DFT results

Sn on Ga's site next to a vacancy of Ga in zinc-blende GaAs (F-43m) (charge -1, spin 1/2, about C1 symmetry, nucleus: As with 4 Ga at 2.45 to 2.48 Å, 4.07 Å from the atom with the most spin, the higher in isotropic coupling's size of 2 such) was studied in DD-PBE0 on HSE06 geometries (remark: probably depends on the cell's size; sensitive to the k-mesh; the isotropic part lacks core polarization), where its A<sub>iso</sub>(⁷⁵As) equals 16.2 MHz and its b(⁷⁵As) (anisotropic hf term, A∥ = a + 2b) equals 18.4 MHz.